With transition-state theory on rev-vdW-DF2//r2SCAN+rVV10, we obtain for the reaction O-H* + Ru(chd)(CO)3 → O-Ru(CO)3(chd·H)* (Ru(chd)(CO)3 = tricarbonyl(1,3-cyclohexadiene)ruthenium) at a full inhibitor layer of (dimethylamino)trimethylsilane (bound by SiMe3(NMe2) + H* → SiC3H9* + C2H7N; 2.8 per nm²) on amorphous SiO2 with 4.1 OH per nm² (1.45 nm² cell, gas at 10 Pa) (remark: not checked against measurements; from a constrained structure, not a true saddle; one patch of a glass that a learned potential made; the final products' energy is unknown; the slab has a lower form; with estimated vibrations) a log10 of the site-normalized net reaction rate in s⁻¹ at 150 °C, with competing channels neglected of -53.6, a log10 of the site-normalized net reaction rate in s⁻¹ at 250 °C, with competing channels neglected of -43.7 and a log10 of the site-normalized net reaction rate in s⁻¹ at 350 °C, with competing channels neglected of -36.9.
Calculations on the reaction O-H* + HfI4 → O-HfI3* + HI at a full inhibitor layer of bis(dimethylamino)dimethylsilane (bound by SiMe2(NMe2)2 + H* → SiC4H12N* + C2H7N; 1.7 per nm²), less one molecule per cell, on amorphous HfO₂ surface bearing 6.7 OH groups per nm² (10 Pa gas pressure, 1.19 nm² cell) with transition-state theory on optB88-vdW//r2SCAN+rVV10 (remark: not checked against measurements; from a constrained structure, not a true saddle; one patch of a glass that a learned potential made; other bonds change too; the top may be a constrained point on the way into the layer; with estimated vibrations) yield a log10 of the site-normalized net reaction rate in s⁻¹ at 150 °C, with competing channels neglected of 4.0, a log10 of the site-normalized net reaction rate in s⁻¹ at 250 °C, with competing channels neglected of 3.9 and a log10 of the site-normalized net reaction rate in s⁻¹ at 350 °C, with competing channels neglected of 3.9.
With transition-state theory on optB88-vdW//r2SCAN+rVV10, we obtain for the reaction [C5H4N]* + Mo(NtBu)2(NMe2)2 → NMe2* + [C5H4N]Mo(NtBu)2(NMe2)* (Mo(NtBu)2(NMe2)2 = bis(tert-butylimido)bis(dimethylamido)molybdenum) at a full inhibitor layer of pyridine (bound by pyridine → C5H4N* + ½ H2; 4.5 per nm²), less one molecule per cell, on bare TiN(100) (1.78 nm² cell, gas at 10 Pa) (remark: not checked against measurements; from a constrained structure, not a true saddle; the final products' energy is unknown; with estimated vibrations) a log10 of the site-normalized net reaction rate in s⁻¹ at 150 °C, with competing channels neglected of -45.0, a log10 of the site-normalized net reaction rate in s⁻¹ at 250 °C, with competing channels neglected of -37.8 and a log10 of the site-normalized net reaction rate in s⁻¹ at 350 °C, with competing channels neglected of -32.9.
Calculations on the reaction N-[C2H6ClSi]* + HfCl4 → N-HfCl3* + [C2H6ClSi]Cl at a full inhibitor layer of dichlorodimethylsilane (bound by SiMe2Cl2 + H* → SiC2H6Cl* + HCl; 2.6 per nm²) on amorphous Si₃N₄ with 4.3×10¹⁴ cm⁻² NH₂ and 4.3×10¹⁴ cm⁻² NH (10 Pa gas pressure, 1.16 nm² cell) with transition-state theory on r2SCAN+rVV10 (remark: not checked against measurements; a higher saddle may lie on the way; its edge-sharing tetrahedra may be unusually reactive; one patch of a glass that a learned potential made; the slab has a lower form; with estimated vibrations) yield a log10 of the site-normalized net reaction rate in s⁻¹ at 150 °C, with competing channels neglected of -32.1, a log10 of the site-normalized net reaction rate in s⁻¹ at 250 °C, with competing channels neglected of -26.5 and a log10 of the site-normalized net reaction rate in s⁻¹ at 350 °C, with competing channels neglected of -22.6.
Calculations on the reaction Ru(EtCp)(dmpd) → C14H19Ru* + H* (by C-H scission; Ru(EtCp)(dmpd) = (2,4-dimethylpentadienyl)(ethylcyclopentadienyl)ruthenium) at a full inhibitor layer of butanethiol (bound by BuSH → C4H9S* + ½ H2; 5.7 per nm²) on pristine Ru(0001) (10 Pa gas pressure, 1.57 nm² cell) with transition-state theory on optB88-vdW//r2SCAN+rVV10 (remark: not checked against measurements; a surface atom is drawn up, over an unknown barrier; from a constrained structure, not a true saddle; the final products' energy is unknown; with estimated vibrations) yield a log10 of the site-normalized net reaction rate in s⁻¹ at 150 °C, with competing channels neglected of -53.0, a log10 of the site-normalized net reaction rate in s⁻¹ at 250 °C, with competing channels neglected of -43.1 and a log10 of the site-normalized net reaction rate in s⁻¹ at 350 °C, with competing channels neglected of -36.3.
Calculations on the reaction [C4H12NSi]* + Mo(cht)(CO)3 → [C4H12NSi]Mo(cht)(CO)2* + CO (Mo(cht)(CO)3 = tricarbonyl(cycloheptatriene)molybdenum) at a full inhibitor layer of bis(dimethylamino)dimethylsilane (bound by SiMe2(NMe2)2 + H* → SiC4H12N* + C2H7N; 1.8 per nm²), less one molecule per cell, on amorphous Al₂O₃ surface bearing 7.2 OH groups per nm² (10 Pa gas pressure, 1.11 nm² cell) with transition-state theory on optB88-vdW//r2SCAN+rVV10 (remark: not checked against measurements; from a constrained structure, not a true saddle; one patch of a glass that a learned potential made; the constraint may raise the top; the slab has a lower form; with estimated vibrations) yield a log10 of the site-normalized net reaction rate in s⁻¹ at 150 °C, with competing channels neglected of -10.0, a log10 of the site-normalized net reaction rate in s⁻¹ at 250 °C, with competing channels neglected of -8.4 and a log10 of the site-normalized net reaction rate in s⁻¹ at 350 °C, with competing channels neglected of -7.4.
With transition-state theory on rev-vdW-DF2//r2SCAN+rVV10, we obtain for the reaction toluidine → C7H8N* + H* (by N-H scission; toluidine = p-toluidine) on pristine W(110) (10 Pa gas pressure, 1.13 nm² cell) (remark: this method missed its lab check on sticking probabilities; assumes that the H is carried off; with estimated vibrations) a log10 of the site-normalized net reaction rate in s⁻¹ at 150 °C, with competing channels neglected of 3.7, a log10 of the site-normalized net reaction rate in s⁻¹ at 250 °C, with competing channels neglected of 4.3, a log10 of the site-normalized net reaction rate in s⁻¹ at 350 °C, with competing channels neglected of 4.3 and a log10 of the site-normalized net reaction rate in s⁻¹ at 450 °C, with competing channels neglected of 4.3.